When Fe2GaP in P21 is calculated with DFT-PBEsol, the density of states within about 0.2 eV of the Fermi level is 0.778 states/eV per atom, the spin polarisation near the Fermi level is -73.31 % and the largest spin moment on one atom is 1.076 μB. When FeCo₃ in No. 166 is calculated with WC, the density of states within about 0.2 eV of the Fermi level is 1.140 states/eV per atom, the mean Fermi velocity is 2.915 10⁵ m/s, the spin polarisation near the Fermi level is -43.67 % and the largest spin moment on one atom is 2.212 μB. When titanium monosilicide in No. 65 is calculated with rSCAN, the density of states within about 0.2 eV of the Fermi level is 0.523 states/eV per atom. We ran DFT-PBE on Sn₃InAu in No. 9 (biaxially strained by +0.5% in the (100) plane) and found that its density of states within about 0.2 eV of the Fermi level is 0.441 states/eV per atom and its mean in-plane stress, positive in tension is 0.181 GPa.